| Crystal | Symmetry | Case | Method | Magnetic moment [Bohr magnetons per atom] |
|---|---|---|---|---|
| tetragonal Pd2PtNi9 | P4/mmm, tetragonal | on the lattice of Fe2PtNi9 | PBEsol | 0.56 |